Calculated properties

Within DFT (PBE), CuMgO2 (P3m1) is found to have a volumetric mass density of 4.158 g/cm^3, an average nearest-neighbor distance of 1.973 Å, an a-axis lattice constant of 3.274 Å, a c lattice constant of 20.62 Å and an average of the 4 shortest interatomic distances from the Cu site of 1.984 Å.
Ag2Sr (Fd-3m) was studied in DFT (PBE), where its volumetric mass density equals 6.714 g/cm^3, its average nearest-neighbor distance equals 3.154 Å, its a-axis lattice constant equals 8.435 Å and its average of the 16 shortest interatomic distances from the Sr site equals 3.536 Å.
Sn5MgSe6 (Cmm2) was studied in DFT-LDA, where its volumetric mass density equals 5.915 g/cm^3, its average nearest-neighbor distance equals 2.775 Å, its a-axis lattice constant equals 7.317 Å, its lattice parameter b equals 21.48 Å, its c lattice constant equals 3.899 Å and its average of the 4 shortest interatomic distances from the Mg site equals 2.577 Å.
VTa5N3 (Cm) was studied in DFT (r2SCAN), where its volumetric mass density equals 14.28 g/cm^3, its average nearest-neighbor distance equals 2.101 Å, its a-axis lattice constant equals 5.213 Å, its lattice parameter b equals 9.109 Å, its c lattice constant equals 4.889 Å and its β (conventional cell) equals 91.36 degrees.